Calculated properties

formula & space group & system & method & remark & result \\
\hline
CoIrZr2 & R-3m & [110]–[001] shear strain: +1.5% & MACE-MPA-0 (machine-learned potential) & - & strain energy Es 0.525 meV atom⁻¹; shear component of the stress tensor 0.644 GPa \\
BCaCo3Cu & P6/mmm & (0001)-plane biaxial strain: -1.5% & PET-OMat-S (machine-learned potential) & - & strain energy Es 3.194 meV atom⁻¹; mean in-plane stress σ∥ (positive = tensile) -2.708 GPa \\
Fe3Pt2Pd3 & P-4m2 & +4.5% biaxial strain in the (001) plane & EAM (force field) & - & strain energy Es 16.83 meV atom⁻¹; mean in-plane stress σ∥ (positive = tensile) 3.288 GPa \\
triclinic CaGe2O5 & - & +3% biaxial strain in (010), no Poisson relaxation & GGA-PBEsol & - & strain energy Es 19.24 meV atom⁻¹; mean in-plane stress σ∥ (positive = tensile) 8.575 GPa \\
GaIn5P4Sb2 & Pmm2 & (010)-plane biaxial strain: +1.6% & BEEF-vdW & - & strain energy Es 4.055 meV atom⁻¹; mean in-plane stress σ∥ (positive = tensile) 1.472 GPa \\
Al2MoTi3 & Cmmm & +3% biaxial strain in (100), no Poisson relaxation & PET-MAD-S 1.6 (machine-learned potential) & - & strain energy Es 25.18 meV atom⁻¹; mean in-plane stress σ∥ (positive = tensile) 7.869 GPa \\
Ba3FeO9Ta2 & P-3m1 & (0001)-plane biaxial strain: +1.5% & CHGNet 0.3.0 (machine-learned potential) & - & strain energy Es 3.944 meV atom⁻¹; mean in-plane stress σ∥ (positive = tensile) 2.898 GPa \\
Cr2HgO4 & I41/amd & (100)-plane biaxial strain: -2% & r2SCAN meta-GGA & doubtful & strain energy Es 7.059 meV atom⁻¹ \\
Ba2GeO6Sn & P4/mmm & +2.4% biaxial strain in (001), no Poisson relaxation & rSCAN & - & strain energy Es 16.41 meV atom⁻¹; mean in-plane stress σ∥ (positive = tensile) 8.206 GPa \\
F8Na2U & I4/mmm & (001)-plane biaxial strain: +1.2% & r²SCAN+D3(BJ)+SOC & - & strain energy Es 0.563 meV atom⁻¹; mean in-plane stress σ∥ (positive = tensile) 0.514 GPa \\
Cu2Sn2Y & P4/nmm & +2% biaxial strain in (001), no Poisson relaxation & HSE12s & - & strain energy Es 9.032 meV atom⁻¹; mean in-plane stress σ∥ (positive = tensile) 3.308 GPa \\
Ca3O6Ta & C2/m & (100)-plane biaxial strain: +1.5% & MACE-MPA-0 (machine-learned potential) & - & strain energy Es 3.626 meV atom⁻¹; mean in-plane stress σ∥ (positive = tensile) 2.724 GPa \\
La2Sc4As2S & Cm & -1.6% biaxial strain in the (001) plane & r2SCAN meta-GGA & - & strain energy Es 4.290 meV atom⁻¹; mean in-plane stress σ∥ (positive = tensile) -1.753 GPa \\
Ca3OSi & Imma & under uniaxial strain of -1% in the [010] direction & GGA-PBEsol & - & strain energy Es 0.833 meV atom⁻¹; uniaxial stress (+ tensile, − compressive) -1.239 GPa \\
Hf3Ni3Ge2Si & P-62m & +2.4% biaxial strain in the (10-10) plane & r2SCAN meta-GGA & doubtful & strain energy Es 13.40 meV atom⁻¹ \\
Cs2F5KOSn & I4mm & under uniaxial strain of -2.4% in the [110] direction & GGA-PBEsol & - & strain energy Es 2.507 meV atom⁻¹; uniaxial stress (+ tensile, − compressive) -1.733 GPa \\